Simulation summary

[HSE06+MBD-FI (on r2SCAN+rVV10's structures)] GeI3 (space group R-3), scheme: MBD-FI, parts: molecules: lattice energy in HSE06+MBD-FI = 86.5 kJ/mol